In2Ge2O7 (Fd-3m) (at 4 GPa) was studied in PBEsol, where its calculated VBM–CBM gap equals 1.49 eV. When In2Ge2O7 (C2/m) at ambient pressure is measured, the band gap is 4.43 eV.